formula; case; functional; remark; energy difference between heaped or upright and flat-lying structures (former minus latter) [eV]
6-atom magnesium nucleus on the clean TaC(100) surface; unreacted with the surface; RPBE; "the same calculation in r2SCAN+rVV10 missed its lab check; a larger cell may hold a lower, longer shape"; 1.04
4-atom Fe cluster on bare β-Si3N4(0001); unreacted with the surface; rev-vdW-DF2; "the same calculation in r2SCAN+rVV10 missed its lab check; an atom lies within the surface; the surface is metastable, as it has a lower form"; -0.21
6-atom zinc nucleus on the clean InP(110) surface; unreacted with the surface; PBEsol; "the same calculation in r2SCAN+rVV10 missed its lab check; the flat form isn't level"; -0.02
Al_2 on clean rutile TiO2(110); unreacted with the surface; r2SCAN+rVV10; "this method missed its lab check; an atom lies within the surface; the lowest form lies wholly beneath the top layer; the two forms lie at unlike depths, so it's no preference of shape; depends on the slab's thickness"; 3.92